crystal, space group, case, method, remark, result
Li₂BaTiO₄, I4̄2m, -, DFT-PBEsol, -, lowest zone-center optical phonon frequency (negative if imaginary) 145.7 cm-1; ε∞ (isotropic average) 3.796; polarization-averaged long-wavelength refractive index 1.948; birefringence (ne − no) 0.036
Zr3ScCd4, I4mm, on the lattice of Zr3ScAu4, MACE-MPA-0 (machine-learned potential), -, lowest zone-center optical phonon frequency (negative if imaginary) 26.72 cm-1
Cu₂In, Cmcm, at 2 gigapascals, DFT-PBEsol, without LO-TO splitting, highest-frequency Γ mode without LO–TO splitting 225 cm-1
Sr₂CaB₂O₆, C2/m, -, r2SCAN+D4, -, calculated energy band gap 4.62 eV